First-principles data

[DFT-r2SCAN] reduced-density amorphous InGaZnO₄ (ρ = 5.53 g cm⁻³), metal atom (of those within 4 Å) whose 1s level changes most at interstitial H (charge +1) (remark: such values missed their lab check; a learned potential made the glass; some sites aren't minima in HSE06; some sites include a lasting rearrangement of the glass): size of the quadrupole coupling C_Q of ⁶⁷Zn (mean over 11 sites where that is Zn) = 27.1 MHz, size of the quadrupole coupling C_Q of ⁶⁷Zn (lowest of 11 sites where that is Zn) = 10.7 MHz, size of the quadrupole coupling C_Q of ⁶⁷Zn (highest of 11 sites where that is Zn) = 55.6 MHz, scatter (1σ) of the size of the quadrupole coupling C_Q of ⁶⁷Zn (over 11 sites where that is Zn) = 12.2 MHz
[r2SCAN+rVV10] H-containing amorphous SiOCN (11 at.% H, simulated as Si₄₀O₄₀N₁₈C₁₀H₁₄), reaction Si-N + NH3 → Si-NH2 + H-N of one molecule with one Si-N bond, at one 1.77 Å bond picked as typical, with the attacked Si bonded to 1 O, 2 N and 1 C, and the leaving N to 3 Si at angles of 107° and 122° to the bond, at the transition state (remark: the glass is a bond-switching model; leaves out any barrier to the bond's final parting): imaginary wavenumber with the rest of the glass held still = 1185 cm-1, distance from the attacked Si to the leaving N = 1.99 Å, distance from the attacked Si to the molecule's N = 1.88 Å, distance from the molecule's N to the transferred H = 1.36 Å, distance from the leaving N to the transferred H = 1.22 Å